With r2SCAN+rVV10 + harmonic transition-state theory on rescaled r2SCAN geometries and vibrations, we obtain for oxygen hopping between interstitial positions in cubic scandium trialuminide [Pm3̄m] (remark: not checked against measurements) a log10 diffusivity (m²/s, T = 100 °C) of -13.6, a log10 diffusivity (m²/s, T = 400 °C) of -10.3, a log10 diffusivity (m²/s, T = 800 °C) of -8.9, an activation energy for diffusion from the Arrhenius slope at 400 °C of 0.53 eV and a common logarithm of the diffusion frequency factor D₀ in m²/s at 400 °C of -6.3.